Simulation summary

Task: estimate the r²SCAN+rVV10//rev-vdW-DF2 result for Rh(hfac)(CO)2 adsorbed on Rh(111) precovered with 0.6 hfac per nm² (1.57 nm² cell, hfac: hexafluoroacetylacetonate) (remark: the same calculation in rev-vdW-DF2 missed its lab check on clean surfaces; the slab's lower magnetic state isn't used).
Answer: E_ads (negative if bound) -4.13 eV and ΔΔE_ads vs. clean surface (positive = weaker binding) 0.12 eV

Task: estimate the HSE06-D3//r²SCAN+rVV10 result for EtOH adsorbed on bare amorphous Al2O3 (coverage 0.90 × 10¹⁴ cm⁻², molecular state) (remark: not checked against measurements; one small patch, and a learned potential made the glass; at best metastable, as a reacted form is lower in r2SCAN+rVV10).
Answer: adsorption energy E_ads (negative = exothermic) -1.53 eV

Task: estimate the rev-vdW-DF2 result for I-precovered Mo(321) (6.3 I per nm²) with adsorbed H₂ (in-plane cell area 1.11 nm²) (remark: this method missed its lab check on clean surfaces; an adsorbed state may be short-lived).
Answer: E_ads (negative if bound) -0.05 eV

Task: estimate the rev-vdW-DF2//r²SCAN+rVV10 result for NH₂ adsorbed on a diamond (111) slab with each outermost C capped by one H (coverage 1.14 × 10¹⁴ cm⁻², molecular state) (remark: not checked against measurements; at best metastable, as a reacted form is lower in r2SCAN+rVV10).
Answer: adsorption energy E_ads (negative = exothermic) -0.23 eV

Task: estimate the RPBE-D3//r²SCAN+rVV10 result for AsH3 adsorbed on aminated monoclinic HfO2(001), with 3.8 bridging NH2 and 3.8 bridging OH per nm² (coverage 0.95 per nm², intact) (remark: not checked against measurements; the surface is metastable, as it has a lower form).
Answer: adsorption energy E_ads (negative = exothermic) -0.36 eV

Q: What does RPBE//rev-vdW-DF2 give for the SiH₂Cl₂ adsorbate on the NiSi(111) slab with mixed Ni–Si termination and a pre-existing adlayer of 2.6 PF₃ units per nm² (in-plane cell area 1.16 nm²) (remark: the same calculation in rev-vdW-DF2 missed its lab check on clean surfaces)?
A: The E_ads (negative if bound) is 0.49 eV and the ΔΔE_ads vs. clean surface (positive = weaker binding) is 0.29 eV.

Q: What does r²SCAN+rVV10//rev-vdW-DF2 give for Ru(chd)(CO)3 adsorbed on Ru(10-15) precovered with 5.9 CO per nm² (1.69 nm² cell, chd: 1,3-cyclohexadiene) (remark: the same calculation in rev-vdW-DF2 missed its lab check on clean surfaces)?
A: The E_ads (negative if bound) is -4.41 eV.

Q: What does rev-vdW-DF2 give for an atomic Cl adsorbate on the Si termination of NbSi₂(10-12) after preadsorption of F to an areal density of 11.7 atoms/nm² (in-plane cell area 1.53 nm²) (remark: this method missed its lab check on clean surfaces; the surface itself rearranges; the layer rearranges into a lower form than its reference; the layer has a lower arrangement that the search missed; may include a further rebuilding of the surface)?
A: The E_ads (negative if bound) is -3.75 eV.

Task: estimate the HSE06-D3//r²SCAN+rVV10 result for MgCp2 adsorbed on fluorinated bixbyite Y2O3(111), with 3.1 bridging F per nm² (coverage 0.52 × 10¹⁴ cm⁻², molecular state) (remark: not checked against measurements; partly dissociated, with a bond stretched by over 18%).
Answer: adsorption energy E_ads (negative = exothermic) -2.26 eV

Task: estimate the RPBE-D3//r²SCAN+rVV10 result for SiF₄ on H-terminated Si(110), all top-layer Si dangling bonds capped by H (coverage 0.80 × 10¹⁴ cm⁻², molecular state) (remark: not checked against measurements).
Answer: adsorption energy E_ads (negative = exothermic) -0.15 eV

Q: What does HSE06-D3//r²SCAN+rVV10 give for F₂/fluorinated rutile-TiO₂(110) (F_t 5.2 nm⁻², F_br 5.2 nm⁻²) (coverage 0.87 × 10¹⁴ cm⁻², molecular state) (remark: not checked against measurements; depends on the slab's thickness; the surface is metastable, as it has a lower form; at best metastable, as a reacted form is lower in r2SCAN+rVV10)?
A: The adsorption energy E_ads (negative = exothermic) is -0.08 eV.

Task: estimate the rev-vdW-DF2 result for CH3COOH/ZrN(100) (clean surface) (coverage 0.73 × 10¹⁴ cm⁻², molecular state) (remark: the same calculation in r2SCAN+rVV10 missed its lab check; at best metastable, as a reacted form is lower in r2SCAN+rVV10).
Answer: adsorption energy E_ads (negative = exothermic) -1.35 eV